Computed values

formula  symmetry  method  theoretical band gap by DD-RSH-CAM [eV]
tetragonal Al2TeSe2  I4_1md  DD-RSH-CAM  3.78
CaSn(BO3)2  R-3  DD-RSH-CAM  8.03